First-principles data

r2SCAN+rVV10 gives TaBF8 in #19 a magnetic moment of 0.00 Bohr magnetons per atom.
r2SCAN+rVV10 gives SrB2O3(OH)2 in #157 a magnetic moment of 0.00 Bohr magnetons per atom.
r²SCAN gives Ta6Ni7Sn7(21-34) in #146 (NSP calculation) a surface energy σ of 1.89 J/m².
r²SCAN predicts that Mn4Rh3Pt(213) in #139 has a surface energy σ of 2.17 J/m².
r2SCAN+rVV10 predicts that BeBrCl(010) in #36 has an E_vac − E_VBM of 7.72 eV.
r2SCAN+rVV10 predicts that La2CoSb3 in #99 has a density of 6.96 g/cm3, a formation energy with respect to competing phases of 155 meV per atom, a cohesive energy of 4.53 eV/atom and a D(EF) of 0.46 per eV per atom.
r²SCAN gives quasi-skutterudite Ca3Rh4Sn13 a magnetic moment of 0.00 Bohr magnetons per atom.
r²SCAN predicts that NiTi2NbN5 in #8 (remark: the magnetic order is undecided) has a magnetic moment of 0.22 Bohr magnetons per atom.
r2SCAN+U predicts that Mg3V5O8 in #131 has a maximum altermagnetic spin splitting of 0.46 eV, a mean altermagnetic spin-splitting energy ⟨ΔE⟩ of 0.068 eV and an energy of the lowest non-altermagnetic order relative to the lowest altermagnetic order of 9.4 meV per magnetic atom.
PBEsol predicts that YFe2Al2C(102) in #123 (NSP calculation) has an E_vac − EF of 4.43 eV.
HSE06 gives Ra2Sn in #62 a calculated direct band gap of 0.24 eV.
r2SCANh predicts that LiMoS2 in #2 has a magnetic moment of 0.00 Bohr magnetons per atom.
PBEsol gives Zr3O(151) in #36 a surface energy σ of 1.94 J/m².
r²SCAN gives AgRhTe2 in #160 a density of 7.69 g/cm3, a formation energy with respect to competing phases of 92 meV per atom, a cohesive energy of 3.47 eV/atom and a D(EF) of 0.11 per eV per atom.
r²SCAN predicts that CuAgC in P2/m has an atomic volume of 12.7 Å³ per atom.
r²SCAN gives ScMnAu4(111) in #123 a surface energy σ of 1.20 J/m².
r²SCAN gives Ca2Fe3Si4 in #63 an atomic volume of 16.4 Å³ per atom.
r²SCAN predicts that NbMn3Os2 in #12 has an enthalpy of formation of -0.01 eV/atom.
r²SCAN gives Ga3O4 in #12 a calculated E_gap of 1.89 eV.
r²SCAN gives o-TbMnO3 (remark: 4f moments left out) a magnetic moment of 0.00 Bohr magnetons per atom.
PBEsol gives VNiGe(101) in #62 (NSP calculation) a surface energy σ of 2.31 J/m².
r²SCAN gives YIrB in #14 an enthalpy of formation of -0.81 eV/atom.
PBEsol gives MnFeB2 in #109 a bulk modulus of 293 GPa.
a learned potential, harmonic, on a structure that the potential relaxed and DFT didn't gives ZnNiZrO5 in #55 a MLIP-predicted lowest ω_opt(Γ) (< 0 if imaginary) of 87 1/cm, a highest Γ-point phonon frequency without LO-TO splitting (machine-learning potential) of 764 1/cm, a MLIP-predicted frequency of the softest cell-doubling mode (negative for an unstable mode) of 67 1/cm, a wavenumber of the largest imaginary mode from a machine-learned force field (written as negative, 0 if absent) of 0 1/cm, a MLIP maximum phonon frequency of 764 1/cm and a ⟨ωph⟩ (ML potential) of 401 1/cm.
r²SCAN predicts that AgGeF3 in #61 has a density of 4.63 g/cm3, a formation energy with respect to competing phases of 30 meV per atom and a cohesive energy of 3.80 eV/atom.
r2SCAN+rVV10 predicts that AlSbO3S in #2 has a density of 3.77 g/cm3, a formation energy with respect to competing phases of 45 meV per atom and a cohesive energy of 5.03 eV/atom.
r²SCAN gives Co3Ni4Pt(010) in #47 a surface energy σ of 2.47 J/m².
r²SCAN predicts that LaTiVO6 in P-1 has an enthalpy of formation of -3.25 eV/atom.
r2SCAN+U predicts that Sr2FeOsO6 in #87 has a bulk modulus of 176 GPa.
r²SCAN predicts that the (10-1) surface of Ba3NF3 in P21/m has a surface energy σ of 0.25 J/m².
r²SCAN gives BaYO(BO3) in Amm2 a density of 4.91 g/cm3, a formation energy with respect to competing phases of 17 meV per atom and a cohesive energy of 6.70 eV/atom.
r²SCAN gives Pd5C3Bi in #149 a calculated E_gap of 0.00 eV.